DFT results

crystal & space group & system & method & result \\
\hline
lithium iridium rhenium oxide (Li$_2$IrReO$_6$) & R3, no. 146 & - & GGA-PBEsol & formation energy from the elements -1.6 eV atom⁻¹ \\
platinum lead antimonide (Pt$_6$PbSb) & P4/mmm, no. 123 & +1.5% strain along [110], no Poisson relaxation & GGA-PBE & average nearest-neighbor distance 2.878 angstrom; minimum first-shell coordination distance d$_{min}$ of Pt 2.867 angstrom; longest Pt–X distance (X = first-shell neighbor) 2.955 angstrom \\
Zr6AlSb & P-6m2 & at 7.5 GPa & r²SCAN & atomic volume 20 Å³ per atom \\
Ti$_7$CN$_6$ & R$\bar{3}$m, no. 166 & - & LDA & DOS within ~0.4 eV of E$_F$ 0.396 states/eV per atom \\